Calculated properties

a Ga dangling bond (backed by three N) near the interface of SiO2 on the polar faces of Al0.25Ga0.75N, 0.6 Å into the Al0.25Ga0.75N from interface 1, the metal face, (0001), of Al0.25Ga0.75N against SiO2 by DFT-HSE06 (remark: one site in one model; this method failed its lab check on Si and SiC) => effective correlation energy U (charge 0) 0.66 eV